DFT results

the reaction CH3CH(CH3)OH* → CH3C(CH3)OH* + H* on Ru(0001) by rev-vdW-DF2 -> C-H distance in the transition state (breaking bond) 1.54 Å, magnitude of the transition state's imaginary frequency (rigid slab) 926 cm-1, net Bader charge on the adsorbate in the transition state -0.10 e, zero-point correction to the forward barrier -0.18 eV
CHC(O)CHC(C)O* + O* -> CC(O)CHC(C)O* + OH* on Rh (211) by rev-vdW-DF2 -> C-H distance in the transition state (breaking bond) 1.36 Å, H-O distance in the transition state (forming bond) 1.27 Å, magnitude of the transition state's imaginary frequency (rigid slab) 1489 cm-1, net Bader charge on the adsorbate in the transition state -1.75 e, zero-point correction to the forward barrier -0.13 eV
reaction Mo(Cp)* → Mo(cyclo[CCHCHCHCH])* + H* on Mo(111) by rev-vdW-DF2 -> C-H distance in the transition state (breaking bond) 1.67 Å, magnitude of the transition state's imaginary frequency (rigid slab) 1120 cm-1, net Bader charge on the adsorbate in the transition state -0.43 e, zero-point correction to the forward barrier -0.18 eV